DFT results

According to DFT (LDA), Y$_4$Ga$_2$O [I4/mmm] has a computed bandgap of 0.0 eV.
At the PBEsol+DMFT level, Ta$_3$Cr [P4/mmm] shows a highest long-lived on-site d-electron moment in the paramagnetic (PM) phase of 0.380 μB, an instantaneous d-shell moment (maximum over sites) of 1.919 μB and a quasiparticle mass renormalization of 1.148.
At the vdW-DF2 level, the neutral As vacancy (site 4 of 5) in ordered In$_{0.875}$Ga$_{0.125}$As$_{0.875}$Sb$_{0.125}$ [Cm] (32-atom supercell, referenced to the pure elements) (remark: doubtful: it includes the strain energy of another functional's geometry) shows an E$_{form}$ of 1.1 eV.
At the DFT-PBEsol level, the (100) surface of Pt2AuGa2 [P4/mbm] (3.7 Å film) (remark: doubtful) shows a vacuum work function of 4.9 eV.
At the BEEF-vdW level, ordered RhPSe$_{0.75}$S$_{0.25}$ [R3] shows a formation energy of -0.6 eV atom⁻¹.
At the r2SCAN+rVV10 level, RuNi$_3$Al$_4$ [P4/mmm] shows a formation energy of -0.7 eV atom⁻¹.
According to DFT-PBEsol, the (001) surface of HfTa6Mo2 [C2/m] (9.4 Å film) has a γ$_{surf}$ of 2.8 J m-2.
At the DFT-r2SCAN level, a neutral Na vacancy (site 1 of 3) in Na3HgF6 [R3] (30-atom cell) shows an average outward displacement of the defect's nearest neighbors of 0.168 Å and a largest displacement of a host atom of 0.271 Å.
At the DFT-PBEsol level, a neutral O self-interstitial in ordered CuIn$_{0.75}$Al$_{0.25}$O$_2$ [C2/m] (32-site supercell) shows a total spin moment m$_s$ of the cell of 2 μB and a maximum local spin moment of 0.410 μB.
According to PET-MAD-S 1.6 (machine-learned potential), a Hf dopant on a Zr site (site 2 of 3) in Zr$_2$S$_3$ [R$\bar{3}$] (1 of 16 replaced) has a substitution energy of 0.2 eV.
According to DFT-HSE06, Y$_{21}$Se$_{12}$Cl$_2$ [P1] (near configuration) (remark: doubtful: it includes the strain energy of another functional's geometry) has an energy of the pair relative to the two isolated defects of 0.071 eV.
According to GAM, a Sb dopant on a Ti site in Ag$_4$TiTe$_4$ [I$\bar{4}$2m] (1 of 4 replaced) has a computed max. energy gap near E$_F$ of 0.956 eV and a computed occupied-unoccupied gap of 0.000 eV.
At the PET-MAD-S 1.6 (machine-learned potential) level, Mg4Pd5Au [P4/mmm] shows a minimum optical phonon frequency ω$_{min}$ at the Γ point (imaginary modes negative) of 51.81 cm⁻¹.
At the DFT-HSE06 level, a (100) film of CaPd4In2 (about 12 Å thick (on the ordered crystal's own axes), with Sr for the outermost Ca) shows a vacuum work function of 3.3 eV.
According to mBEEF, BaScAuTe$_3$ (001) [P2$_1$/m] (thickness t = 9.6 Å) (remark: doubtful: it includes the strain energy of another functional's geometry) has a γ$_{surf}$ of 0.2 J m-2.
At the DFT-r2SCAN level, CuZnP$_2$O$_7$ [C2] shows an a of 6.721 Å, a lattice parameter b of 8.195 Å and a lattice constant c of 4.539 Å.
According to DFT-r2SCAN, a Cd dopant on an Au site (6-fold site) in Ca$_2$Au$_9$Sn [C2/m] (1 of 27 replaced) (remark: doubtful: two programs disagree under PBEsol) has a substitution energy of -0.1 eV.
According to DFT-PBEsol, bct Sn (001) [I4/mmm] (thickness t = 11.8 Å) (remark: doubtful) has a DOS within ~0.2 eV of E$_F$ of 0.618 states/eV per atom.
At the B3PW91 level, a neutral S vacancy (next to 4 Cd) in MgCd4S2Se3 [Cm] (30-atom cell) shows a computed max. energy gap near E$_F$ of 2.321 eV and a computed occupied-unoccupied gap of 2.321 eV.
According to DFT-HSE06, the (10-10) surface of Sc6ZnTe2 [P-62m] (13.3 Å film) (remark: doubtful: it includes the strain energy of another functional's geometry) has a γ$_{surf}$ of 0.9 J m-2.
At the DFT (LDA) level, an I dopant on a Cl site in a sheet of HfS$_2$Cl$_2$ (1 of 12 replaced) (remark: doubtful) shows an IP of 6.1 eV.
According to DFT-HSE06, Ti$_2$Si (10$\bar{1}$0) [P6$_3$/mmc] (thickness t = 15.2 Å) (remark: doubtful: it includes the strain energy of another functional's geometry) has a γ$_{surf}$ of 2.6 J m-2.
At the DFT-HSE06 level, TaMoWAl [I4/mmm] shows a volume of 16 Å³/atom.
At the DFT-PBEsol level, a neutral As self-interstitial in BeAs$_2$ [P2$_1$/c] (48-atom host supercell, As-rich regime) shows an E$_{form}$ of 2.5 eV.
According to DFT-PBEsol, the neutral Cu vacancy (6-fold site) in Ca$_3$Cu$_7$Zn$_2$ [C2/m] (36-atom supercell, referenced to the pure elements) has an E$_{form}$ of 1.2 eV.
According to DFT-r2SCAN, Au2SeCl2 [P-1] has a volume of 25 Å³/atom.
At the r2SCAN+SOC level, SrCa$_2$Zn$_2$ (100) [I4/mmm] (thickness t = 7.4 Å) shows a DOS within ~0.2 eV of E$_F$ of 0.749 states/eV per atom.
According to DFT-PBEsol, BaH$_2$TeO$_2$F$_4$ (100) [Pmn2$_1$] (thickness t = 8.2 Å) has an E$_{vac}$ − E$_{CBM}$ of 2.3 eV.
At the DFT-PBEsol level, FeCo$_6$Ge [P$\bar{6}$m2] shows an a of 4.963 Å and a lattice constant c of 4.014 Å.
According to HSE06+D3(BJ), a vanadium dopant on a Ta site in TaWS$_4$ [Pmmn] (1 of 4 replaced) has a DOS within ~0.4 eV of E$_F$ of 0.285 states/eV per atom.
At the DFT-r2SCAN level, MnCo$_4$Ni$_4$ (100) [I4/mmm] (thickness t = 3.7 Å) (remark: doubtful) shows a magnetic moment of 1.7 Bohr magnetons per atom.
According to DFT-r2SCAN, a Nb dopant on a Ta site (site 2 of 3) in Ta$_3$MnGa$_2$C$_2$ [P3m1] (1 of 12 replaced) has a DOS within ~0.4 eV of E$_F$ of 0.317 states/eV per atom, a spin polarization near the Fermi level of -18.76 %, a total spin moment m$_s$ of the cell of 11.94 μB and a maximum local spin moment of 3.061 μB.